DFT results

Formula, Symmetry, Case, measured, Method, Remark, Result
Tl2TiF6, "P-3m1, No. 164", -, -, PET-MAD-S 1.6 (machine-learned potential), -, volume 16.1 Å³/atom
Nb2Se3 (010), "P21/m, No. 11", slab thickness = 5.2 Å, -, PET-OMAD-S (machine-learned potential), -, surface energy 0.92 J/m2
L12 Fe3Ni (111), -, slab thickness = 4.1 Å, -, GGA-PBEsol, -, work function 4.96 eV
MnAlO3, "P-1, No. 2", "neutral vacant aluminum site, 30-atom supercell", -, LDA, -, net spin moment of the cell 1.001 μB; largest spin moment on one atom 3.383 μB
Fe3Ni2, "R-3m, No. 166", -, "Fe0.60Ni0.40 (alloy, Fm-3m): bulk modulus = 129 GPa (paramagnetic-state modulus)", MACE-MPA-0 (machine-learned potential), -, bulk modulus 175 GPa
Cr2TaNbO8, "C222, No. 21", -, -, GGA-PBE, -, net magnetic moment 0.50 μB/atom
monoclinic HfO2, "P21/c, No. 14", "neutral hafnium self-interstitial, O-rich case, periodic cell with 24 atoms", -, GGA-PBE, -, formation energy 16.42 eV
Ca6SnPbO2, Fm-3m, -, -, LDA, -, bulk modulus 66 GPa
Li4ZrTiO6, "C2, No. 5", -, -, rigid-ion Morse (force field), -, volume 9.5 Å³/atom
LaBiO2I2, P4mm, -, -, SevenNet-0+D3(BJ) (machine-learned potential), -, lowest optical phonon at the zone centre (negative if imaginary) 50.76 cm⁻¹
TiCrN2, "P4/mmm, No. 123", -, -, r²SCAN, -, density of states within about 0.2 eV of the Fermi level 0.292 states/eV per atom; mean Fermi velocity 6.237 10⁵ m/s; spin polarisation near the Fermi level -21.59 %; largest spin moment on one atom 2.603 μB
Al3InSbAs3, "R3m, No. 160", -, -, GGA-PBE, -, density 4.247 g/cm³; mean distance to the nearest neighbour 2.550 Å; lattice constant a 8.445 Å; lattice constant c 10.30 Å; mean distance from Sb to its 4 nearest neighbours 2.675 Å; mean distance from As to its 4 nearest neighbours 2.554 Å
BaPbSn2O6, Fm-3m, -, -, MACE-MPA-0 (machine-learned potential), -, formation energy -1.92 eV/atom
Pb6S5Se, "P-3m1, No. 164", "copper atom occupying a lead lattice site (site 3 of 3), dopant: Cu, 5.56%", -, LDA, doubtful, net spin moment of the cell 0.001 μB; largest spin moment on one atom 0.000 μB
W2MoSi6 (001), "C222, No. 21", slab thickness = 13.2 Å, -, GGA-PBE, -, work function 4.24 eV
Si4Ge3C, "P-43m, No. 215", "phosphorus atom occupying a germanium lattice site, 1 out of 12", -, GFN1-xTB (tight binding), -, density of states within about 0.4 eV of the Fermi level 0.117 states/eV per atom